Calculated properties

crystal & space group & method & shear elastic modulus [GPa] & modulus of elasticity [GPa] \\
\hline
TlTiTe2 & P-3m1 & r²SCAN & 19 & 49 \\
tetragonal Ge2Li2Pr & I4/mmm, No. 139 & r²SCAN & 43 & 100 \\
Al3TiN4 & Pmn21 & r²SCAN & 70 & 188 \\
monoclinic SnHgAg2SeS3 & Cm, monoclinic & r2SCAN+rVV10 & 12 & 34 \\
Y$_{4}$Sb$_{3}$O & No. 129 & PBEsol & 38 & 97 \\
RbAl6Si2F27 & C2 & r²SCAN & 37 & 86 \\
AcInO$_{3}$ & No. 62 & r²SCAN & 63 & 166 \\
La$_{5}$Bi$_{3}$ & No. 193 & r2SCAN+rVV10 & 29 & 73 \\
Ag$_{2}$Hg$_{2}$InV$_{3}$O$_{12}$ & No. 9 & r²SCAN & 15 & 43 \\
Ba$_{2}$YInO$_{5}$ & No. 46 & r²SCAN & 44 & 113 \\
NaRh2Sn2 & P4/mbm & r²SCAN & 52 & 136 \\
La2ScZrSnSiN & C2/m & r²SCAN & 53 & 130 \\
AlSi4C4N & R3m & r2SCAN+rVV10 & 181 & 429 \\
Ni$_{3}$P & No. 62 & r2SCAN+rVV10 & 72 & 194 \\
Ag$_{2}$MgSiSe$_{4}$ & No. 121 & r2SCAN+rVV10 & 14 & 38 \\
NiMnO$_{3}$ & No. 161 & r2SCAN+U & 119 & 300 \\
CsCl-type HfOs & - & r²SCAN & 131 & 331 \\
RbLaF$_{4}$ & No. 166 & r2SCAN+U & 23 & 59 \\
Mg3Ti4ReN8 & R-3m & r²SCAN & 182 & 438 \\
Ca2IrGe3 & P6/mmm & PBEsol & 39 & 98 \\
NiAs-type PtBi & - & r²SCAN & 32 & 89 \\
MnFeSi$_{2}$As$_{2}$ & No. 12 & r²SCAN & 59 & 143 \\
Hg$_{3}$Au$_{2}$Ir$_{3}$Te$_{6}$ & No. 63 & r²SCAN & 27 & 73 \\
Zr$_{9}$SnTe$_{17}$ & No. 156 & r²SCAN & 15 & 36 \\